With HSE06 hybrid DFT, we obtain for a (001) film of Ba2LaO3 (about 12 Å thick (on the ordered crystal's own axes)) (remark: doubtful) a work function of 2.7 eV.
With r2SCAN meta-GGA, we obtain for Ti2CoIrGe2 [Pmc21, orthorhombic] a DOS within ~0.4 eV of EF of 0.697 states/eV per atom and a formation energy referenced to the Pnma phases of TiIrGe and TiCoGe of 4.055 meV per atom.